DFT results

Co$_3$Pt$_2$O$_7$ (space group P3, #143) by r2SCAN meta-GGA → formation enthalpy -0.97 eV/atom
Ba$_2$FeNi$_2$N$_2$ (space group Cmce, #64) by r2SCAN meta-GGA → volume per atom 19.9 Å^3/atom
Cr$_2$WSe$_5$ (space group P6$_3$, #173) by r²SCAN+rVV10 → crystal density 6.69 g cm⁻³, energy above the convex hull of competing phases 57 meV/atom, E$_{coh}$ 4.37 eV/atom, Fermi-level density of states 0.19 per eV per atom
MgBeS$_2$ (space group Pmn2$_1$, #31) by r²SCAN+rVV10 → volume per atom 16.0 Å^3/atom